1. tetragonal BaLiOH (space group P4/nmm, tetragonal): PBEsol (remark: without LO-TO splitting) highest zone-center phonon frequency 907 cm-1
2. orthorhombic BiLi4RbCsSb (space group Pmm2, orthorhombic), at 4 GPa: vdW-DF2 (remark: without LO-TO splitting) highest zone-center phonon frequency 415 cm-1
3. tetragonal ZnCaO2 (space group I4_1/amd, tetragonal): rigid-ion Morse (force field) (remark: without LO-TO splitting) highest zone-center phonon frequency 609 cm-1
4. α-beryllium oxide: r²SCAN (remark: without LO-TO splitting) highest zone-center phonon frequency 897 cm-1; vs experiment: highest zone-centre phonon 1097 cm⁻¹ (bromellite, Raman)
5. orthorhombic ordered YHf0.5Ti1.5Ir2 (space group C222, orthorhombic), +0.8% uniaxial strain along [100]: r²SCAN (remark: without LO-TO splitting) highest zone-center phonon frequency 320 cm-1
6. rhombohedral TlLaNa2I6 (space group R3, rhombohedral): r²SCAN (remark: without LO-TO splitting) highest zone-center phonon frequency 145 cm-1
7. monoclinic NbMg5O6 (space group C2/m, monoclinic): r²SCAN (remark: doubtful: a missing or small moment may come from starting with too little spin, or none; without LO-TO splitting) highest zone-center phonon frequency 598 cm-1
8. tetragonal lanthanum nickel borocarbide (space group I4/mmm, tetragonal), on the lattice of LaIr2B2C: MACE-MPA-0 (machine-learned potential) (remark: without LO-TO splitting) highest zone-center phonon frequency 1170 cm-1
9. tetragonal Cu3HgPd2 (space group P4/mmm, tetragonal): r²SCAN (remark: without LO-TO splitting) highest zone-center phonon frequency 205 cm-1
10. orthorhombic InCuNi (space group Amm2, orthorhombic): PBEsol (remark: without LO-TO splitting) highest zone-center phonon frequency 280 cm-1
11. rhombohedral ordered GeS0.2Se0.2Te0.6 (space group R3m, rhombohedral): HSE06 (remark: without LO-TO splitting) highest zone-center phonon frequency 308 cm-1
12. Ni2In-type CoMnGe, -1.5% uniaxial strain along [11-20]: SevenNet-0 (machine-learned potential) (remark: without LO-TO splitting) highest zone-center phonon frequency 264 cm-1